one Al atom on free-standing monolayer h-BN with a single B vacancy, at 2% biaxial tension by RPBE on r2SCAN+rVV10 geometries (remark: the same calculation in r2SCAN+rVV10 missed its lab check) -> depth of the deepest binding site below the free-atom energy (positive if bound) 10.20 eV, relative energy of the deepest site (zero: adatom on pristine sheet) -10.24 eV